- Sc2PCl2 in P-3m1, No. 164: r2SCAN+rVV10 calculated density 3.01 g/cc, energy relative to competing phases -53 meV/atom, E_coh per atom 5.08 eV per atom, electronic DOS g(EF) 0.28 per eV per atom
- Ni5Co6 in P-1, No. 2: r2SCAN meta-GGA calculated density 9.20 g/cc, energy relative to competing phases 31 meV/atom, E_coh per atom 4.69 eV per atom, electronic DOS g(EF) 0.84 per eV per atom
- CaMn3(P2O7)2 in P21/c: r2SCAN meta-GGA calculated density 3.53 g/cc, energy relative to competing phases 9 meV/atom, E_coh per atom 5.46 eV per atom
- Ga7InN8 in Cm, No. 8: r2SCAN meta-GGA calculated density 6.23 g/cc, energy relative to competing phases 29 meV/atom, E_coh per atom 4.32 eV per atom
- Hf8ON2 in C2/m, No. 12: r2SCAN+rVV10 calculated density 13.40 g/cc, energy relative to competing phases 26 meV/atom, E_coh per atom 7.30 eV per atom, electronic DOS g(EF) 0.42 per eV per atom
- rock-salt scandium monoselenide: DFT (PBEsol) calculated density 5.24 g/cc, energy relative to competing phases 38 meV/atom, electronic DOS g(EF) 0.59 per eV per atom
- AuLaTe2 in Pbcm, No. 57: r2SCAN meta-GGA calculated density 8.20 g/cc, energy relative to competing phases 3 meV/atom, E_coh per atom 4.19 eV per atom
- Sr3WO6 in P21/c: r2SCAN meta-GGA calculated density 6.11 g/cc, energy relative to competing phases 6 meV/atom, E_coh per atom 6.03 eV per atom
- PdRb2F5 in P4/mmm, No. 123: r2SCAN+rVV10 calculated density 4.16 g/cc, E_coh per atom 3.69 eV per atom
- Cu4Sn in I4/m: r2SCAN meta-GGA calculated density 9.19 g/cc, E_coh per atom 3.72 eV per atom, electronic DOS g(EF) 0.24 per eV per atom
- Ru2TbGe2 in I4/mmm, No. 139: r2SCAN meta-GGA calculated density 9.53 g/cc, energy relative to competing phases -90 meV/atom, electronic DOS g(EF) 0.44 per eV per atom
- Al32SbN31 in P-43m, No. 215: r2SCAN meta-GGA calculated density 3.40 g/cc, energy relative to competing phases 127 meV/atom, E_coh per atom 5.62 eV per atom
- SnSiSe4 in I-4: r2SCAN meta-GGA calculated density 4.33 g/cc, energy relative to competing phases 15 meV/atom, E_coh per atom 3.47 eV per atom
- GaVHf in I4/mmm, No. 139: DFT (PBEsol) calculated density 10.14 g/cc, electronic DOS g(EF) 0.84 per eV per atom
- InAu2Pr in Fm-3m, No. 225: r2SCAN meta-GGA calculated density 11.91 g/cc, energy relative to competing phases -19 meV/atom, electronic DOS g(EF) 0.37 per eV per atom
- åkermanite (dicalcium magnesium disilicate): r2SCAN+rVV10 calculated density 3.00 g/cc, energy relative to competing phases 24 meV/atom, E_coh per atom 6.25 eV per atom [expt.: density = 2.944 g/cm³ (akermanite, from X-ray cell)]
- face-centered cubic iridium: r2SCAN+rVV10 calculated density 22.67 g/cc, energy relative to competing phases 0 meV/atom, E_coh per atom 7.60 eV per atom, electronic DOS g(EF) 0.86 per eV per atom [expt.: density = 22.4 g/cm³ (298 K, rounded value), cohesive energy = 6.94 eV per atom (0 K)]
- Sb4Te3Se3 in R3m, No. 160: r2SCAN+rVV10 calculated density 6.12 g/cc, energy relative to competing phases 5 meV/atom, E_coh per atom 2.89 eV per atom
- PuNi3-type Ir3Nd: r2SCAN meta-GGA calculated density 16.47 g/cc, energy relative to competing phases 0 meV/atom, electronic DOS g(EF) 0.84 per eV per atom
- CoW3P6O24 in R3, No. 146: r2SCAN+U calculated density 4.21 g/cc, energy relative to competing phases 17 meV/atom
- MgAg2GeTe4 in I-4, No. 82: r2SCAN meta-GGA calculated density 5.35 g/cc, energy relative to competing phases 3 meV/atom, E_coh per atom 2.88 eV per atom
- clinopyroxene MnCaSi2O6: r2SCAN+U+rVV10 calculated density 3.59 g/cc [expt.: density = 3.4 g/cm³ (johannsenite)]
- Fe4YSi2 in Pnnm, No. 58: r2SCAN meta-GGA calculated density 6.15 g/cc, energy relative to competing phases 31 meV/atom, E_coh per atom 4.98 eV per atom, electronic DOS g(EF) 0.42 per eV per atom
- CaAl(HAsO4)(AsO4)·2H2O in P21: r2SCAN+rVV10 calculated density 2.90 g/cc, energy relative to competing phases 45 meV/atom, E_coh per atom 4.53 eV per atom
- HgZn2Te2S in Cmc21: r2SCAN+rVV10 calculated density 6.35 g/cc, energy relative to competing phases 82 meV/atom, E_coh per atom 2.49 eV per atom
- LiGdCu2Sb2 in P-3m1: r2SCAN meta-GGA calculated density 7.49 g/cc, energy relative to competing phases 14 meV/atom, E_coh per atom 3.70 eV per atom, electronic DOS g(EF) 0.07 per eV per atom
- MnThSi2 in Cmcm, No. 63: r2SCAN meta-GGA calculated density 7.72 g/cc, energy relative to competing phases 5 meV/atom, E_coh per atom 5.25 eV per atom, electronic DOS g(EF) 0.60 per eV per atom
- O3-ScNaO2: r2SCAN meta-GGA calculated density 3.54 g/cc, energy relative to competing phases -194 meV/atom
- PaNaO3 in Pnma, No. 62: r2SCAN+rVV10 calculated density 7.02 g/cc, energy relative to competing phases 24 meV/atom, E_coh per atom 6.64 eV per atom
- CaRhIn in Pnma: r2SCAN meta-GGA calculated density 6.55 g/cc, energy relative to competing phases -13 meV/atom, E_coh per atom 3.92 eV per atom, electronic DOS g(EF) 0.51 per eV per atom
- RbGdPdO3 in C2/m: r2SCAN meta-GGA calculated density 6.89 g/cc, energy relative to competing phases 9 meV/atom, E_coh per atom 5.03 eV per atom
- SnAl2Ti5 in I4/mmm, No. 139: r2SCAN meta-GGA calculated density 5.03 g/cc, energy relative to competing phases 12 meV/atom, E_coh per atom 4.61 eV per atom, electronic DOS g(EF) 0.71 per eV per atom